Compound; Symmetry; Method; Mean Bader charge (C) [e]; Mean Bader charge (H) [e]; Mean Bader charge (O) [e]; Mean Bader charge (N) [e]; Mean Bader charge (F) [e]
C9H7FN2O; P2_12_12_1; r2SCAN+rVV10; 0.22; 0.23; -1.22; -0.81; -0.70